DFT results

GGA-PBEsol run on LaZn₂Ga₂ in No. 139 finished: formation enthalpy = -0.54 eV atom⁻¹